Computed values

When the gas-phase DI channel e⁻ + SnCl3(OSiH3) → 2e⁻ + SnCl2(OSiH3)⁺ + Cl is calculated with B2GP-PLYP-D3(BJ)//ωB97X-D3(BJ) (remark: not checked against measurements), the thermochemical threshold energy at 0 K is 11.95 eV.
We ran LAK on r2SCAN geometries on an O atom (bonded to 1 In and 3 Zn; to 1 In and 2 Zn without the defect; 3.92 Å from the defect) at interstitial H (charge -1; as a hydroxyl; nearest metals In at 2.5 Å, In at 2.6 Å, Zn at 2.6 Å, Zn at 2.7 Å and In at 2.9 Å) in amorphous indium gallium zinc oxide with an atomic ratio of In:Ga:Zn = 5:1:6 (remark: such values missed their lab check; a learned potential made the glass; it may ionize in a larger cell; metals trap two of the electrons, and in HSE06 such forms are almost never as stable as charge +1; includes a lasting rearrangement of the glass) and found that its quadrupole coupling C_Q of ¹⁷O is -2.56 MHz.
We ran HSE06 ΔSCF on r2SCAN geometries on a Ga atom (with a share of the trapped electrons; neighbours O at 1.88, 1.92 and 1.94 Å; nearest metal In at 2.62 Å; 2.08 Å from the defect) at an O vacancy holding one H (charge -1; as H on metal; the missing O was bonded to 2 In, 1 Ga and 1 Zn; nearest metals Ga at 2.1 Å, In at 2.1 Å, Zn at 2.4 Å, In at 2.5 Å and In at 3.6 Å) in amorphous indium gallium zinc oxide with an atomic ratio of In:Ga:Zn = 3:2:1 (remark: not checked against measurements; a learned potential made the glass; metals trap two of the electrons, and in HSE06 such forms are almost never as stable as charge +1; includes a lasting rearrangement of the glass; without the cell's charged background, about 0.2 eV higher per unit of positive charge) and found that its core-level Ga 2p binding-energy shift (relative to its element's mean in the defect-free film) is 0.06 eV.
We ran PBE0-D3(BJ)//ωB97X-D3(BJ) on the gas-phase dissociative ionization e⁻ + IrCl3 → IrCl2⁺ + Cl + 2 e⁻ (remark: not checked against measurements) and found that its thermochemical threshold energy at 0 K is 12.34 eV.
We ran harmonic transition-state theory on r2SCAN+rVV10//rev-vdW-DF2 on the reaction SiC* → C* + Si* on Mo(110) (remark: the same calculation in rev-vdW-DF2 missed its lab check on barriers) and found that its log10 of the forward rate constant in s⁻¹ (200 °C) is 9.8, its log10 of the forward rate constant in s⁻¹ (300 °C) is 10.4, its log10 of the forward rate constant in s⁻¹ (400 °C) is 10.8 and its log10 of the backward rate constant in s⁻¹ (300 °C, per site at unit coverages) is 6.8.
When the etch step (*Si)2(*SiF)Si• + HCl(g) → (*Si)2(*SiF)SiCl + H(g) (the dangling bond taking Cl from HCl) on F/Si(100)-(2×1) with F-Si-Si-F dimers (supercell cross-section 1.18 nm²) is calculated with r2SCAN+rVV10 (remark: this method missed its lab check on barriers; semilocal DFT tends to lower or remove radicals' barriers), the activation barrier (from the adsorbed state) is 0.89 eV, the transition-state energy (relative to the separated reactants) is 0.59 eV, the reverse barrier (from the adsorbed products) is 0.21 eV and the overall barrier (largest rise from any state to a later one, desorption included) is 0.89 eV.
We ran r2SCAN-D4//PBE0-D3(BJ) on the gas-phase reaction InH2(iPr) → InH3 + propene (remark: not checked against measurements) and found that its activation enthalpy at 298 K (one step) is 126.1 kJ/mol.
We ran optB88-vdW//rev-vdW-DF2 on the reaction Ti(NH3)F4* → Ti(NH2)(HF)F3* on N/Ti-terminated TiN(100) (remark: the same calculation in rev-vdW-DF2 missed its lab check) and found that its activation barrier from the adsorbed reactant is 1.53 eV.
When SiGe (F-43m) at a substitutional Sb doping level of 7.3×10²⁰ cm⁻³ (Si-site dopant fraction x = 3.12%) (chemically ordered alloy, periodic neutral impurities, r2SCAN lattice of the undoped host, spin-orbit coupling neglected) is calculated with r²SCAN (remark: not checked against measurements), the band velocity relative to the undoped band's (corrected for the array's band folding, at the Fermi surface) is 0.99, the spectral weight kept by the unfolded band (at the Fermi surface) is 92 %, the share of the band on Sb (at the Fermi surface) is 5.6 % and the share of the band on the replaced atom before doping (at the Fermi surface) is 1.5 %.
When Pb at the Σ9 (221)[1-10] symmetric tilt grain boundary in fcc Al (substituting for Al 1.8 Å from the boundary plane, one solute atom per 0.96 nm²) is calculated with r²SCAN (remark: this method missed its lab check), the segregation energy from a substitutional site in bulk Al (negative if bound) is -0.64 eV.
We ran r2SCAN on r2SCAN+rVV10 geometries on an O atom (bonded to O and 3 Mg of the surface) of reacted atomic O (turned into HO2 (with OH from the slab, on Mg)) on hydroxylated MgO(111) (13.1 bridging OH/nm²) (adsorbed at an areal density of 1.09/nm²) (remark: other products may be lower; less sure, as electrons probably drifted into a level that the hole pulls down) and found that its Bader charge of O (with the core hole, counting its charge) is -0.43 e and its adsorbate's gain of Bader electrons with the core hole (which overstates the charge transfer) is 0.62.
We ran r2SCAN+rVV10 on GaEt3 adsorbed on fluorinated monoclinic HfO2(-111), with 18.3 F per nm² (molecularly adsorbed at 0.76 per nm²) (remark: the surface is metastable, as it has a lower form) and found that its deformation energy of the surface is 0.03 eV, its deformation energy of the adsorbate is 0.04 eV, its interaction energy of the deformed adsorbate and surface is -0.85 eV and its nonlocal dispersion term of the adsorption energy is -0.49 eV.
When CCHCCH2O* + O* → CCHCCHO* + OH* on Ru(10-11) is calculated with rev-vdW-DF2, the C-H distance in the transition state (breaking bond) is 1.52 Å, the H-O distance in the transition state (forming bond) is 1.17 Å, the magnitude of the transition state's imaginary frequency (rigid slab) is 1421 cm-1, the net Bader charge on the adsorbate in the transition state is -1.86 e and the zero-point correction to the forward barrier is -0.18 eV.
When LaNi2AsN (Cmcm, No. 63) (r2SCAN-optimized geometry with lattice parameters a < c < b) is calculated with GGA-PBEsol, the ballistic conductance per area (across the (001) plane) is 0.503 ×10¹⁵ S/m², the ballistic conductance per area (across the (100) plane) is 0.544 ×10¹⁵ S/m², the ballistic conductance per area (across the (010) plane) is 0.438 ×10¹⁵ S/m², the ballistic conductance per area (across the (110) plane) is 0.540 ×10¹⁵ S/m², the ballistic conductance per area (across the (101) plane) is 0.535 ×10¹⁵ S/m² and the ballistic conductance per area (across the (011) plane) is 0.510 ×10¹⁵ S/m².
We ran r2SCAN+rVV10 on polar orthorhombic (Pca21) HfO2 with Al on 12.5% of the cation sites, Ti on 6.25% of the cation sites and compensating vacancies on 3.12% of the O sites (stress-free, one quasi-random Hf26Al4Ti2O62 cell, uniform polarization reversal through the tetragonal structure) (remark: the polar phase is strongly distorted; includes an atom's hop to another site; the tetragonal structure is distorted) and found that its mean travel of the anions relative to the cations is 0.350 Å and its effective charge of an anion over its travel is -1.92 e.
When polar orthorhombic (Pca21) Hf0.5Zr0.5O2 with Ti on 25% of the cation sites (stress-free, one quasi-random Hf12Zr12Ti8O64 cell, single domain, axis 1 the long one and 3 along the polarization as counted from fluorite) is calculated with GGA-PBEsol (remark: not checked against measurements), the elastic constant C11 is 243 GPa, the elastic constant C22 is 354 GPa, the elastic constant C33 is 350 GPa, the elastic constant C23 is 106 GPa, the elastic constant C13 is 54 GPa and the elastic constant C12 is 82 GPa.
We ran RPBE//rev-vdW-DF2 on NiCp(NO) adsorbed on Ni(111) (remark: the same calculation in rev-vdW-DF2 missed its lab check on binding energies) and found that its harmonic free energy of adsorption at 10 Pa (200 °C) is 0.75 eV, its harmonic free energy of adsorption at 10 Pa (300 °C) is 1.01 eV and its harmonic free energy of adsorption at 10 Pa (400 °C) is 1.28 eV.
When one Kr atom in amorphous phase of HfSiO4 (most favorable site in one cell, center to nearest glass atom 3.24 Å before insertion, shortest contact after insertion 3.31 Å for Kr–O) is calculated with PBE0-D3(BJ) on r2SCAN+rVV10 geometries (remark: not checked against measurements; a learned potential made the glass), the solution energy (from the free gas, negative if bound) is -0.38 eV.
We ran PBE0-D3(BJ)/SMD//B3LYP-D4 on Si–Si oxidation in SiH2(OH)–SiH2OH (Si cluster model) by CH3COOOH(aq) (explicit solvation by 3 further H2O, 1 mol/L etchant, a pathway other than the lowest identified, oxidation proceeding in one step) (remark: this method missed its lab check) and found that its Gibbs energy barrier at 25 °C (largest rise from the reactants or any minimum reached first) is 65.1 kJ/mol.
When Al on Zn's site next to a vacancy of O in InGaZnO4 (P2/m) (with its cations ordered, on the O site with 3 In + 1 Zn neighbours at a mean 2.12 Å, net spin 1 μB at charge +2 and 0 μB at charge +1, in a metastable form at charge +1) is calculated with r²SCAN (remark: one charge is never the lowest (negative U); the pair isn't bound at some charges), the mass-weighted displacement ΔQ between the charge states (+2/+1) is 3.40 amu^½ Å and the largest displacement of an atom between the charge states (+2/+1) is 0.18 Å.
We ran rev-vdW-DF2 on the reaction CH3CNC(CH2)CH2* → CH2C(CH2)NCCH2* + H* on Al-terminated θ-CuAl2(001) (remark: this method missed its lab check; the surface itself rearranges) and found that its activation barrier from the adsorbed reactant is 0.97 eV.
When pentatungsten trisilicide (W5Si3) (I4/mcm, No. 140) ((111) surface orientation, in-plane transport direction orthogonal to [10-1], no grain boundaries, purely diffuse surface scattering) is calculated with r2SCAN + a Boltzmann size-effect model (remark: not checked against measurements; its bulk resistivity comes from a calculation that missed its lab check), the square-wire resistivity at 295 K (5 nm wide) is 78.3 μΩ cm, the square-wire resistivity at 295 K (10 nm wide) is 61.4 μΩ cm and the square-wire resistivity at 295 K (20 nm wide) is 53.4 μΩ cm.
We ran r2SCAN+rVV10 on a surface Ni atom (bonded to 4 Si, and to S of the adsorbate; 0.2 Å above the adsorbate-free surface's top heavy atom) beside intact adsorbed MeSH on bare Pnma-NiSi(010) (shortest cell edge along b) (adsorbed at an areal density of 0.89/nm²) (remark: the thin slab distorts; the surface is metastable, as it has a lower form; at best metastable, as a reacted form is lower) and found that its shortest bond length Ni-Si is 2.26 Å, its longest bond length Ni-Si is 2.36 Å and its bond length Ni-S (to the adsorbate) is 2.26 Å.
When Zn_i migration in diamond-cubic germanium (path: the lowest for long-range travel, charge +2) is calculated with HSE06 (remark: the same calculation in r2SCAN missed its lab check), the lowest principal value of the saddle's elastic dipole less the ground state's orientation average (positive if it expands the crystal) is 0.8 eV, the middle principal value of the saddle's elastic dipole less the ground state's orientation average (positive if it expands the crystal) is 2.3 eV and the highest principal value of the saddle's elastic dipole less the ground state's orientation average (positive if it expands the crystal) is 2.3 eV.
When the reaction CH3N* → CH2N* + H* on Si-terminated ZrSi2(021) (axes c < a < b) is calculated with rev-vdW-DF2 (remark: not checked against measurements), the reaction energy (each species adsorbed separately) is 0.21 eV.
When the gas-phase TaF5···AlH(CH3)2 adduct formed prior to ligand exchange to TaHF4 and Al(CH3)2F (multiplicity: singlet) is calculated with ωB97X-D3(BJ), the entropy at 298 K and 1 bar relative to the separated reactants is -179.7 J/(mol K), the Ta-C distance (additional bond between the two reactants) is 2.34 Å, the Ta-C Mayer bond order (additional bond between the two reactants) is 0.66 and the total Hirshfeld charge on the first reactant's atoms is -0.08 e.
We ran transition-state theory on ωB97M-V//r2SCAN+rVV10 on the reaction Mo(CO)6 → MoC6O6(CH3)* (in which the surface's Si-C bond parts, with what it took from the surface in brackets) on SiO2 (amorphous, Si-CH3 surface density 4.1/nm²) (1.45 nm² slab cell, gas phase at 10 Pa) (remark: r2SCAN+rVV10 missed its lab check on sticking probabilities; may include the release of crowding strain; one patch of a glass that a learned potential made; the slab may have a lower form; with estimated vibrations) and found that its log10 of the net rate per site in s⁻¹, ignoring competing reactions (150 °C) is -39.3, its log10 of the net rate per site in s⁻¹, ignoring competing reactions (250 °C) is -31.6, its log10 of the net rate per site in s⁻¹, ignoring competing reactions (350 °C) is -26.4 and its log10 of the net rate per site in s⁻¹, ignoring competing reactions (450 °C) is -22.6.
We ran LAK on r2SCAN geometries on an O atom (bonded to 2 In and 1 Ga; 2.47 Å from the defect) at an O vacancy (charge 0; the missing O was bonded to 1 In and 2 Ga; nearest metals Ga at 1.5 Å, Ga at 1.6 Å, In at 2.3 Å, Zn at 3.1 Å and Ga at 3.4 Å) in amorphous indium gallium zinc oxide with an atomic ratio of In:Ga:Zn = 1:1:2 (remark: such values missed their lab check; a learned potential made the glass; the sign means little, as η is near 1) and found that its quadrupole coupling C_Q of ¹⁷O is 4.87 MHz.
We ran LDA on polar orthorhombic (Pca21) Hf0.5Zr0.5O2 with Ce on 18.8% of the cation sites (zero pressure, single Hf13Zr13Ce6O64 SQS realization, uniform (no nucleation or domain walls) switching via Pbcm with through-plane O displacement past the cations) (remark: the same calculation in r2SCAN+rVV10 missed its lab check; real films switch at far lower fields) and found that its intrinsic coercive field from the path's steepest slope (forward) is 14.6 MV/cm and its intrinsic coercive field from the path's steepest slope (backward) is 14.3 MV/cm.
When tetragonal (P42/nmc) ZrO2 with Gd on 6.25% of the cation sites and Ta on 6.25% of the cation sites (stress-free, one quasi-random Zr28Gd2Ta2O64 cell) is calculated with HSE06 (remark: not checked against measurements), the mean optical permittivity is 4.70.
We ran r²SCAN on an O atom (bonded to 3 In; to 4 In without the defect; 3.20 Å from the defect) at an O vacancy (charge +2; the missing O was bonded to 2 In and 1 Ga; nearest metals In at 2.0 Å, In at 2.2 Å, Ga at 2.3 Å, In at 3.6 Å and Zn at 3.8 Å) in amorphous indium gallium zinc oxide with an atomic ratio of In:Ga:Zn = 10:1:1 (remark: such values missed their lab check; a learned potential made the glass; includes a lasting rearrangement of the glass) and found that its quadrupole coupling C_Q of ¹⁷O is 4.63 MHz and its field-gradient asymmetry η is 0.59.
When gaseous SnH2(CO) (name: carbonyldihydridotin) is calculated with ωB97X-D3(BJ), the zero-point energy is 0.508 eV, the lowest harmonic wavenumber is 167 cm-1 and the highest harmonic wavenumber is 2253 cm-1.